DFT results

Formula & Theory & Remark & E$_{ad}$ (negative = bound) [eV] & Formation energy (gas-phase reference states: H$_{2}$O, CH$_{4}$, HF, H$_{2}$) [eV] \\
\hline
CF$_{3}$CHO on the (100) surface of iridium & rev-vdW-DF2 & this method missed its lab check & -1.42 & 3.38 \\